DFT results

[rSCAN] W2GaC (space group R3m), +1.2% biaxial strain in the (0001) plane: density of states within about 0.2 eV of the Fermi level = 0.564 states/eV per atom, mean Fermi velocity = 5.062 10⁵ m/s